First-principles data

With B2GP-PLYP-D3(BJ)//ωB97X-D3(BJ), we obtain for dissociative electron ionisation of an isolated NbF molecule (products: Nb, F⁺, 2 e⁻) (remark: not checked against measurements) a thermochemical threshold energy at 0 K of 23.26 eV.

With CCSD(T)//ωB97X-D3(BJ), we obtain for the gas-phase DEA pathway of ScCl3(NH3) with ScCl3⁻ as the ionic fragment and NH3 as the neutral fragment (remark: not checked against measurements) a thermochemical threshold energy at 0 K of -0.10 eV.

With ωB97M-V//ωB97X-D3(BJ), we obtain for the gas-phase reaction e + TaF5(PH3) → TaF4(PH3) + F⁺ + 2e (remark: not checked against measurements) a thermochemical threshold energy at 0 K of 23.57 eV.

Calculations on the electron-induced heterolytic cleavage LuI3 → LuI2⁺ + I⁻ in the gas phase with CCSD(T)//ωB97X-D3(BJ) (remark: not checked against measurements) yield a thermochemical threshold energy at 0 K of 7.55 eV.

With ωB97M-V//ωB97X-D3(BJ), we obtain for the gas-phase dissociative electron attachment e⁻ + Cu(acac)(CNMe) → Cu(CNMe) + acac⁻ (CNMe: methyl isocyanide, acac: acetylacetonato) (remark: not checked against measurements) a thermochemical threshold energy at 0 K of 1.70 eV.

With B2GP-PLYP-D3(BJ)//ωB97X-D3(BJ), we obtain for e + CrO3 → O + CrO2+ + 2e (dissociative ionization, gas phase) (remark: not checked against measurements) a thermochemical threshold energy at 0 K of 14.54 eV.

With CCSD(T)//ωB97X-D3(BJ), we obtain for the electron-induced heterolytic cleavage IrF3 → IrF2⁺ + F⁻ in the gas phase (remark: not checked against measurements) a thermochemical threshold energy at 0 K of 10.25 eV.

Calculations on the polar dissociation of an isolated CF3CHFCHF2 molecule by electron impact to isomerized CHF2CHCF3⁺ and F⁻ (parent molecule: 1,1,1,2,3,3-hexafluoropropane) with ωB97M-V//ωB97X-D3(BJ) (remark: not checked against measurements) yield a thermochemical threshold energy at 0 K of 10.36 eV.